Simulation summary

MACE-MPA-0 (machine-learned potential) gives Cu2CdGeSeTe3 (space group Cm) a mean atomic volume of 28.3 Å^3/atom.